According to optB88-vdW, a (10-10)-oriented film of HfAgZn (thickness ≈ 13 Å, indices referred to the ordered cell, Cd substituted for the outermost Ag) has a work function Φ of 4.47 eV. At the optPBE-vdW level, the (001) monoclinic In2Te surface (C2/m) (12.4 Å thick) (remark: doubtful) shows a work function Φ of 4.43 eV. At the r2SCAN meta-GGA level, the (110) cubic ScTaRuFe surface (F-43m) (6.6 Å thick) (remark: doubtful) shows a work function Φ of 4.27 eV. According to DFT (PBEsol), the (100) monoclinic ordered InP0.6As0.4 surface (C2) (4.7 Å thick) has a work function Φ of 4.29 eV. At the optB86b-vdW level, the (10-10) surface of Hf2Se (P63/mmc) (11.8 Å film) shows a work function Φ of 4.12 eV. According to DFT (PBEsol), the (110) cubic ZrAuZn2 surface (F-43m) (4.5 Å thick) has a work function Φ of 4.37 eV. According to DFT (PBEsol), the (100) tetragonal Ba4SbBiO surface (I4mm) (7.8 Å thick) has a work function Φ of 2.71 eV. At the r2SCAN meta-GGA level, the (100) orthorhombic MnFe3Co surface (Imm2) (6.0 Å thick) (remark: doubtful) shows a work function Φ of 3.96 eV. At the r2SCAN meta-GGA level, the (11-20) rhombohedral Co5NiCu surface (R3m) (3.7 Å thick) shows a work function Φ of 4.33 eV. At the DFT (PBEsol) level, the (010) monoclinic Ti4CN3 surface (P2/c) (12.0 Å thick) shows a work function Φ of 3.14 eV. According to r2SCAN meta-GGA, the (010) orthorhombic SnPtO4 surface (Cmmm) (9.9 Å thick) (remark: doubtful) has a work function Φ of 6.17 eV. At the r2SCAN+SOC level, the (001) monoclinic ordered Zr0.5Ti0.5Sb surface (P21) (11.0 Å thick) shows a work function Φ of 3.94 eV. According to HISS, the (11-20) hexagonal LaIrGe surface (P63/mmc) (6.4 Å thick) has a work function Φ of 3.48 eV. At the DFT-LDA level, the (100) surface of V4Rh5 (I4/mmm) (8.0 Å film) shows a work function Φ of 4.28 eV. According to HISS, the (101) tetragonal ScPd5Zn4 surface (P4/mmm) (9.3 Å thick) has a work function Φ of 4.10 eV. According to AM05, the (110) tetragonal LaZnSi surface (I41md) (7.5 Å thick) has a work function Φ of 3.00 eV. At the HSEsol level, the (100) tetragonal SrAg5In surface (I-4m2) (10.8 Å thick) shows a work function Φ of 3.98 eV. At the SG4 level, the (100) tetragonal ordered Y2Si0.5Ge0.5S surface (I-4m2) (5.6 Å thick) shows a work function Φ of 3.41 eV. According to DFT-LDA, the (110) surface of Ni3ZnAl2 (P4/mmm) (4.1 Å film) has a work function Φ of 4.73 eV. According to DFT (PBEsol), the (110) surface of RhSn4 (I41/acd) (8.9 Å film) has a work function Φ of 4.27 eV. According to r2SCAN meta-GGA, the (0001) hexagonal close-packed Sn surface (10.7 Å thick) has a work function Φ of 4.28 eV. In experiments on Sn (β (white), I41/amd), the work function is 4.42 eV (photoelectric). According to DFT-LDA, the (110) surface of Ag9Cu (Pmmm) (9.3 Å film) has a work function Φ of 4.74 eV. At the HSE06 hybrid DFT level, the (100) tetragonal LaIr2Al2 surface (P4/nmm) (10.7 Å thick) shows a work function Φ of 3.86 eV. According to HSE06 hybrid DFT, the (100) tetragonal Nb2TiMoC4 surface (I-4m2) (8.8 Å thick) has a work function Φ of 3.73 eV.